First-principles data

NaAuTe2 in C2/m by r²SCAN → cell volume per atom 31.7 Å3/atom
CdMgS2 in P4/mmm, at 6 GPa by PET-OMat-S (machine-learned potential) → cell volume per atom 18.2 Å3/atom
Pt7Al in Fm-3m by r²SCAN → cell volume per atom 15.1 Å3/atom
Si4Ta5V in P4/m by PET-OMat-S (machine-learned potential) → cell volume per atom 15.5 Å3/atom
AgCu2O4 in P2/m by MACE-MPA-0 (machine-learned potential) → cell volume per atom 12.8 Å3/atom
CuSeTl in P6_3/mmc by LDA → cell volume per atom 21.9 Å3/atom
N2STi2 in Cmc2_1, -2% [001] uniaxial strain by r²SCAN → cell volume per atom 17.9 Å3/atom
Ag3Al5 in Pmmm by GGA-PBEsol → cell volume per atom 16.4 Å3/atom
Cu3Ga5Ru in I-4m2 by rMS-RPBEl → cell volume per atom 15.6 Å3/atom
Au2GaInTe4 in I-42m by PET-OMAD-S (machine-learned potential) → cell volume per atom 31.3 Å3/atom
Be2Zn5S5Se2 in R3m by r²SCAN → cell volume per atom 19.0 Å3/atom
AgCuHgGeS4 in I-4 by GGA-PBEsol → cell volume per atom 20.9 Å3/atom
BaFeLaMg2 in Imma, atomic ordering with Imma symmetry by PET-OMat-S (machine-learned potential) → cell volume per atom 28.7 Å3/atom
Cu7Si2 in P-3m1, at 3 GPa by MACE-MPA-0 (machine-learned potential) → cell volume per atom 11.8 Å3/atom
Ga12Hf in Fm-3m by SCAN+rVV10 → cell volume per atom 21.6 Å3/atom
Cd2S2Se3Zn3 in Imm2 by AM05 → cell volume per atom 23.5 Å3/atom